crystal	symmetry	case	method	remark	result
ZrTiCu	P4/nmm	-	r²SCAN	-	ρλ figure of merit for c-axis transport 23.43 10⁻¹⁶ Ω m²
Zn₃AlO₄	I-42m	-	optB88-vdW	-	N(E) within ~0.2 eV of EF 0.104 states/eV per atom
TaNO	C2/m	-4.5% uniaxial strain along [001]	r²SCAN+D3(BJ)	-	lowest zone-center optical phonon frequency (negative if imaginary) 49.62 1/cm; ε∞ (isotropic average) 6.798; static refractive index n(0) averaged over directions 2.607
BaAu3	R-3m	-	GGA-PBEsol	-	formation energy per atom -0.50 eV/atom
plumbic oxide	C2/m	+3% uniaxial strain parallel to [010]	r²SCAN	-	N(E) within ~0.2 eV of EF 0.177 states/eV per atom; elastic strain energy 5.909 meV/atom; uniaxial normal stress (compression negative) 4.133 GPa
Na₃VH₆	R-3	-	PBEsol+SOC	-	total magnetic moment per atom 0.20 Bohr magnetons per atom
KLi₂LaP₂	P-3m1	-	SCAN0	-	calculated E_gap 2.49 eV
Co3NiSi4	R3	-	GGA-PBEsol	-	formation energy per atom -0.69 eV/atom
In₃GaSe₂S₂	R3m	-	rVV10	-	elastic stiffness constant C33 38.96 GPa; elastic stiffness constant C44 10.21 GPa; ν (Hill average) 0.276
MgCd₃Zn₃Se₇	R3m	-	GGA-PBEsol	-	mean atomic volume 25.3 Å^3/atom
Zr₃Pd₄P₄	I-42m	-	GGA-PBEsol	without LO-TO splitting	highest phonon wavenumber at q = 0 (without LO–TO splitting) 385 1/cm
Sr₂IrRuFe₂Si₄	C222	-	GGA-PBEsol	-	lowest zone-center optical phonon frequency (negative if imaginary) 113.9 1/cm
HfZrPdZn	P4mm	-	GGA-PBEsol	-	formation energy per atom -0.43 eV/atom
PbTiO3	P21/m	+3% biaxial strain in the (100) plane, other dimensions held	DD-PBE0+SOC	-	calculated E_gap 4.37 eV
MgCN2	P63/mmc	+6.75% shear strain between [1-100] and [0001]	GW (G₀W₀@PBEsol)	-	calculated minimum direct band gap 6.302 eV
TiMo₃S₆Te₂	P3m1	cell parameters taken from ZrMo₃S₆Te₂	r²SCAN+D3(BJ)	-	total magnetic moment per atom 0.01 Bohr magnetons per atom
LaCu₂Ni₃	P6/mmm	-	HSEsol	-	N(E) within ~0.2 eV of EF 0.324 states/eV per atom
Hf2TiN3	I4/mmm	-	OFR2	-	mean atomic volume 10.9 Å^3/atom
boron monoselenide	R-3m	-	r²SCAN+D3(BJ)	-	lattice constant a 3.252 Å; mean nearest-neighbour distance 1.885 Å; shortest B–X distance (X in the first shell) 1.680 Å; d_max from B to its first coordination shell 1.680 Å
Mg₃STe₂	Imm2	-	HSE	-	calculated E_gap 2.83 eV
BeAl₂Se₄	I-4	-	PET-OMat-S (machine-learned potential)	-	mean atomic volume 22.8 Å^3/atom
Mg₂PdAg	P4/mmm	-	r²SCAN	-	N(E) within ~0.2 eV of EF 0.328 states/eV per atom; GH 31.96 GPa; aggregate Young's modulus Y (VRH) 85.12 GPa; elastic stiffness constant C11 105.7 GPa; elastic stiffness constant C12 76.10 GPa; elastic stiffness constant C13 74.95 GPa
Au3Zn	P4/mmm	-	HISS	-	lowest zone-center optical phonon frequency (negative if imaginary) 66.35 1/cm
Fe₂CoPt₂Ni	P4mm	-	r²SCAN+rVV10	-	total magnetic moment per atom 1.61 Bohr magnetons per atom
YAl₃O₆	R3	-	GGA-PBEsol	without LO-TO splitting	highest phonon wavenumber at q = 0 (without LO–TO splitting) 741 1/cm
C₃IN	P2₁/m	cell parameters taken from C₃BrN	HSE06+D3	-	calculated minimum direct band gap 4.120 eV
Hg₂Zn₂S₃Se	R3m	-	HSE	-	formation energy per atom -0.56 eV/atom
CsRbTe₂	Pmc2₁	biaxially strained by +1% in the (001) plane	GGA-PBEsol	-	calculated minimum direct band gap 1.120 eV
Hf₂ZrPbO₈	I-4	-	GGA-PBEsol	-	ε∞ (isotropic average) 5.975; static refractive index n(0) averaged over directions 2.444; optical anisotropy Δn (ne − no) -0.157
SrAuZn₂Si	Fmm2	-	GGA-PBEsol	-	lattice constant a 6.013 Å; lattice constant b 5.969 Å; c lattice constant 10.81 Å; ρ 7.591 g/cm³; mean nearest-neighbour distance 2.641 Å; average distance from Zn to its 4 nearest neighbors 2.576 Å
CdHg₃Sn₄Se₄	P3m1	-	DFT-LDA	doubtful: it includes the strain energy of another functional's geometry	alloy formation enthalpy from the P3m1 parent compounds HgSnSe and CdSnSe 0.729 meV/atom
Mg2SSe	P-4m2	+1.5% biaxial strain in the (100) plane	rSCAN	-	mean atomic volume 24.7 Å^3/atom